Simulation summary

Compound; Space group; Case; Theory; Remark; Result
Sc2Se2Te; -; two-dimensional crystal; r²SCAN; -; CBM depth below vacuum 4.58 eV
SnZrS2Se2; -; two-dimensional crystal, ε_xx = +2%, other strain components zero, x ∥ shortest lattice vector; HSE03; -; calculated energy band gap 0.34 eV
MoWTe4; -; two-dimensional crystal; r2SCAN+rVV10; -; average DOS within approximately ±0.2 eV of the Fermi level 0.124 states/eV per atom
GeHf2O6; C222; -; r²SCAN; doubtful: it includes the strain energy of another functional's geometry; formation energy -2.94 eV/atom